Calculated properties

B2H6-adsorbed slab of hydroxylated β-Ga2O3(010) with 5.8 terminal OH and 5.8 bridging OH per nm², adsorbed as the whole molecule, 0.73 per square nanometre by r2SCAN+rVV10 -> closest nonbonded contact between adsorbate H and surface Ga 2.52 Å, largest Δr(B–H) upon adsorption 0.013 Å